* Pd<sub>8</sub>Sb<sub>3</sub> [R-3c, rhombohedral]: r2SCAN meta-GGA mean net atomic charge of Pd from Bader analysis -0.22 e, mean net atomic charge of Sb from Bader analysis 0.60 e
* Rh5Ir [C2/m]: r2SCAN meta-GGA mean net atomic charge of Rh from Bader analysis 0.03 e, mean net atomic charge of Ir from Bader analysis -0.15 e